compound & space group & system & method & result \\
\hline
Ti$_5$Al$_2$C$_2$N & R$\bar{3}$m & niobium dopant on a titanium site (Nb$_{\mathrm{Ti}}$) (next to 3 C), 1 in 20 & r²SCAN & lattice parameter a 3.046 Å; cell length c 48.14 Å; mean distance between the dopant and its 3 nearest neighbours 2.109 Å; per-atom volume change ΔV/V$_0$ 0.270 % \\
Pt$_3$SSe$_3$Te$_2$ & Cm & bromine dopant on a tellurium site (Br$_{\mathrm{Te}}$) (site 2 of 2), 1 in 12 & r2SCAN+D3(BJ) & lattice parameter a 12.25 Å; lattice parameter b 3.803 Å; cell length c 8.458 Å; mean distance between the dopant and its 3 nearest neighbours 2.653 Å; per-atom volume change ΔV/V$_0$ -0.068 % \\